DFT results

With r2SCAN meta-GGA, we obtain for Co6MoTa (Pmm2, #25) a ⟨V_Bader⟩(Ta) of 13.0 Å^3, a ⟨V_Bader⟩(Mo) of 13.7 Å^3 and a ⟨V_Bader⟩(Co) of 11.7 Å^3.